HSE06 hybrid DFT gives CsRb2Au3SbAs (R3m) a Debye temperature from elastic wave velocities of 108.8 K.
DFT (PBEsol) gives the CeAgAs2 (100) surface (P4/nmm) (slab thickness = 6.1 Å) a near-Fermi-level density of states (DOS, window half-width ≈ 0.2 eV) of 1.563 states/eV per atom, a spin polarisation in the vicinity of the Fermi level of 58.77 % and a largest local spin magnetic moment μ_spin of 0.632 μB.
EAM (force field) gives Mg2Pd5Ag2Au3 (C2/m) a shear sound speed (polycrystalline) of 1.606 km s⁻¹ and a Debye temperature from elastic wave velocities of 212.6 K.
r2SCAN meta-GGA gives the FrZnBi (11-20) surface (P-6m2) (slab thickness = 9.4 Å) a surface energy of 0.26 J m⁻².
EAM (force field) gives CoCu7Al2 (Pm) a G_VRH of 26.80 GPa, a polycrystalline Young's modulus (Hill) of 73.15 GPa, a largest normal-mode wavenumber at the simulation cell's Brillouin-zone center of 373.3 cm^-1, an enthalpy of mixing ΔH_mix from the R-3m end members Cu4Al and Co4Al of 9.486 meV/atom, a Hill-averaged Poisson ratio of 0.365 and a vL (polycrystal) of 4.153 km s⁻¹.
DFT-LDA gives Y4GaAsS2 (P2/m) a near-Fermi-level density of states (DOS, window half-width ≈ 0.4 eV) of 0.347 states/eV per atom.
PBEsol+DMFT predicts that a neutral N self-interstitial (N_i) in Cr2NbMoN4 (P3m1) (simulation box of 32 atoms) has a largest paramagnetic-state d-shell local moment at long times of 1.055 μB and a largest instantaneous d-shell magnetic moment of 2.188 μB.
r2SCAN meta-GGA predicts that Sc3Ni8Sn (Cm) has a cell length a of 8.384 Å, a lattice parameter b of 4.840 Å and a unit-cell edge length c of 8.393 Å.
HSE06 hybrid DFT gives a thin (100)-oriented layer of YMnPdSi2 (approximately 8 Å thick, with Cu on the outermost Mn sites) a near-Fermi-level density of states (DOS, window half-width ≈ 0.2 eV) of 0.386 states/eV per atom, a spin polarisation in the vicinity of the Fermi level of 2.06 % and a largest local spin magnetic moment μ_spin of 3.812 μB.
DFT (PBEsol) gives a thin (100)-oriented layer of BaTiNiAs2 (approximately 12 Å thick, with Hf on the outermost Ti sites) an average nearest-neighbor distance of 2.597 Å, a height difference Δz between the highest and lowest atoms of 10.21 Å and a shortest interatomic distance between a substituted site and the remainder of the film of 2.545 Å.
HISS+SOC predicts that Tl2ZrBr6 (R-3) has a theoretical direct gap Eg,dir of 3.998 eV.
PET-OMat-S (machine-learned potential) predicts that the Mg2Cr2O7 (110) surface (C2/m) (slab thickness = 9.9 Å) has a surface energy of 0.31 J m⁻².